Q: What does PBE give for a (112̄0)-oriented rhombohedral PbCdSSe surface (R3m) (8.3 Å slab)?
A: The mean distance to the nearest neighbour is 2.615 Å, the distance between the film's outermost nuclei is 7.217 Å and the shortest distance between two atoms is 2.525 Å.

Task: estimate the LDA result for a (111)-oriented bcc niobium metal surface (6.6 Å slab).
Answer: mean distance to the nearest neighbour 2.638 Å, distance between the film's outermost nuclei 4.958 Å and shortest distance between two atoms 2.479 Å

Task: estimate the PBEsol result for a (010)-oriented orthorhombic IrNiGeSi surface (Pmc2₁) (5.9 Å slab).
Answer: mean distance to the nearest neighbour 2.304 Å, distance between the film's outermost nuclei 4.759 Å and shortest distance between two atoms 2.271 Å

Q: What does r2SCAN+D3(BJ) give for a sheet of orthorhombic PAsO₄ (Pnma) (2-layer stack)?
A: The mean distance to the nearest neighbour is 1.575 Å, the height between the outermost atoms is 9.245 Å and the mean spacing of the layers is 4.130 Å.

Q: What does PBEsol give for a (100) film of titanium monosilicide (thickness ~11 Å, Nb replacing the outermost Ti atoms)?
A: The mean distance to the nearest neighbour is 2.613 Å, the height between the outermost atoms is 9.102 Å and the distance from a replaced site to the nearest atom of the rest of the film is 2.596 Å.

Task: estimate the PBEsol result for a (010)-oriented orthorhombic WMoGeSi₃ surface (Amm2) (6.8 Å slab).
Answer: mean distance to the nearest neighbour 2.542 Å, distance between the film's outermost nuclei 4.958 Å and shortest distance between two atoms 2.473 Å

Q: What does PBE give for the (11-20) surface of Sn3C2Ge (P3m1) (3.8 Å film)?
A: The mean distance to the nearest neighbour is 2.190 Å, the distance between the film's outermost nuclei is 3.437 Å and the shortest distance between two atoms is 2.081 Å.

Task: estimate the PBEsol result for a (100)-oriented tetragonal YAgTe₂ surface (P4̄2₁m) (13.8 Å slab).
Answer: mean distance to the nearest neighbour 2.816 Å, distance between the film's outermost nuclei 13.89 Å and shortest distance between two atoms 2.684 Å

Q: What does PBEsol give for a (001)-oriented β-antimony(III,V) oxide surface (6.5 Å slab) (remark: doubtful: the cells may differ in a second way, such as a distortion that only some of them made, so their differences needn't come from the stated change)?
A: The mean distance to the nearest neighbour is 2.015 Å and the shortest distance between two atoms is 1.972 Å.

Task: estimate the PBE result for a (112̄0)-oriented trigonal B₂NP surface (P3m1) (4.3 Å slab).
Answer: mean distance to the nearest neighbour 1.601 Å, distance between the film's outermost nuclei 3.540 Å and shortest distance between two atoms 1.438 Å

Task: estimate the PBEsol result for a (001)-oriented cubic V₄GaS₈ surface (9.6 Å slab).
Answer: mean distance to the nearest neighbour 2.274 Å, distance between the film's outermost nuclei 7.511 Å and shortest distance between two atoms 2.200 Å

Task: estimate the PBEsol result for a (110)-oriented orthorhombic FeCo₂NiB₂ surface (Fmm2) (5.4 Å slab).
Answer: mean distance to the nearest neighbour 2.023 Å, distance between the film's outermost nuclei 4.440 Å and shortest distance between two atoms 1.955 Å

Q: What does PBE give for a (112̄0)-oriented trigonal NaCaLaI₆ surface (P312) (7.9 Å slab)?
A: The mean distance to the nearest neighbour is 3.063 Å, the distance between the film's outermost nuclei is 7.425 Å and the shortest distance between two atoms is 2.958 Å.

Q: What does r2SCAN give for the (010) surface of VWSi4 (Cmmm) (7.8 Å film)?
A: The mean distance to the nearest neighbour is 2.491 Å, the distance between the film's outermost nuclei is 6.233 Å and the shortest distance between two atoms is 2.469 Å.

Task: estimate the PBEsol result for the (11-20) surface of Ga2AlPSb2 (P3m1) (4.2 Å film).
Answer: mean distance to the nearest neighbour 2.458 Å, distance between the film's outermost nuclei 2.914 Å and shortest distance between two atoms 2.296 Å

Task: estimate the PBE result for a (101̄0)-oriented trigonal Sc₂InN₃ surface (P3̄m1) (5.6 Å slab).
Answer: mean distance to the nearest neighbour 2.041 Å, distance between the film's outermost nuclei 4.506 Å and shortest distance between two atoms 2.015 Å

Q: What does r2SCAN+D3(BJ) give for a sheet of monoclinic TiPtSe₂Te₂ (Pm) (2-layer stack)?
A: The mean distance to the nearest neighbour is 2.569 Å, the height between the outermost atoms is 9.836 Å and the mean spacing of the layers is 6.358 Å.

Task: estimate the rev-vdW-DF2 result for a sheet of trigonal Ge₂SbAlS₅ (P3m1) (2-layer stack).
Answer: mean distance to the nearest neighbour 2.598 Å, height between the outermost atoms 27.74 Å and mean spacing of the layers 15.33 Å

Task: estimate the PBEsol result for a (0001)-oriented ilmenite-type LN surface (4.7 Å slab).
Answer: mean distance to the nearest neighbour 1.898 Å, distance between the film's outermost nuclei 3.103 Å and shortest distance between two atoms 1.891 Å

Task: estimate the PBEsol result for a sheet of Nb₃SnSe₅S₃.
Answer: mean distance to the nearest neighbour 2.520 Å, height between the outermost atoms 3.253 Å, lattice constant a 7.185 Å, lattice constant b 12.46 Å, mean distance from S to its 3 nearest neighbours 2.496 Å and mean distance from Se to its 3 nearest neighbours 2.628 Å

Task: estimate the PBE result for the (11-20) surface of Al2CTe (R3m) (9.2 Å film).
Answer: mean distance to the nearest neighbour 2.114 Å, distance between the film's outermost nuclei 8.541 Å and shortest distance between two atoms 1.862 Å

Task: estimate the PBEsol result for a (110) film of TiSnS4 (about 8 Å thick (on the ordered crystal's own axes), with Se for the outermost S).
Answer: mean distance to the nearest neighbour 2.403 Å, height between the outermost atoms 5.957 Å and distance from a replaced site to the nearest atom of the rest of the film 2.485 Å

Q: What does PBEsol give for a (101)-oriented tetragonal dizirconium silicide surface (I4/mcm) (4.1 Å slab)?
A: The mean distance to the nearest neighbour is 2.683 Å, the distance between the film's outermost nuclei is 2.579 Å and the shortest distance between two atoms is 2.571 Å.

Task: estimate the PBE result for a (112̄0)-oriented hexagonal In₂Bi surface (P6₃/mmc) (11.0 Å slab).
Answer: mean distance to the nearest neighbour 3.245 Å, distance between the film's outermost nuclei 8.395 Å and shortest distance between two atoms 3.126 Å